{"compound": "tetragonal Ca5Bi2O2", "space_group": "P4/mmm, #123", "system": "(001) plane strained biaxially by +2.4%", "method": "HSE06", "lowest photon energy hν with α ≥ 10 μm⁻¹ [eV]": 2.251, "reflectivity at 589 nm [%]": 27.57, "optical constant n at 589 nm": 3.169, "k (589 nm)": 0.349, "optical constant n at 193 nm": 0.972, "k (193 nm)": 1.677}